Calculations on Co1 Mg3 O4 (R-3m) with r2SCAN+U yield a calculated least direct gap of 3.38 eV. Calculations on Ba2 O5 Tl2 (Pnma) with DFT (r2SCAN) yield an energy to give off O2 of 2.83 eV per molecule and a mass that the first step gives off as O2 of 4.2 %.